compound  space group  system  method  result
CsRbK4O2Cl2  P4/m  -  optB88-vdW  calculated band gap 0.57 eV
monoclinic SiS2  P2_1/c  Cd incorporated on the Si sublattice, 1 in 12  DD-r2SCANH  calculated widest gap near the Fermi level 3.705 eV; calculated gap between filled and empty levels 3.705 eV